Calculated properties

one-shot HSE06 on r2SCAN+rVV10 orbitals and geometries predicts that an unsupported 5-cation-layer HfO2 (101) slab cleaved from the tetragonal P42/nmc phase (indexed on a 3.6 × 3.6 × 5.2 Å cell, with 4 × (O replaced by NH) on each face per 45 Å² cell) (remark: not checked against measurements; it may have no barrier to the lower form; sensitive to the arrangement of H; only metastable; the k-mesh can miss a band edge) has an ionisation potential averaged over the two faces of 5.50 eV, an electron affinity referenced to the mean vacuum level of the two surfaces of 0.72 eV and a computed band-gap energy (counting any surface states) of 4.77 eV.

r2SCAN+rVV10 gives a free-standing (011) film of 6 cation layers cut from polar orthorhombic (Pca21) ZrO2 (polar axis c, 1×2 cell, with 1 × (O²⁻ added on the positive face and O²⁻ taken off on the negative face) per 76 Å² cell) (remark: not checked against measurements; the k-mesh can miss a band edge) an ionization potential of the positively poled surface of 6.20 eV, an IP (P⁻ surface) of 5.90 eV, an EA (positive polar face) of 2.32 eV, an electron affinity E_vac − E_C on the side with negative bound polarization charge of 2.02 eV and a computed band-gap energy (counting any surface states) of 3.88 eV.

HSE06 on r2SCAN+rVV10 geometries predicts that an unsupported 4-cation-layer Hf0.5Zr0.5O2 (001) slab cleaved from the monoclinic P21/c phase (Hf and Zr in alternate planes, with 2 × (O replaced by 2 F) on each face per 27 Å² cell) (remark: this method missed its lab check; the k-mesh can miss a band edge) has an ionisation energy from the bulk band edge (face with the higher vacuum level) of 10.32 eV and an ionization energy from the bulk VBM at the surface with the lower vacuum level of 10.29 eV.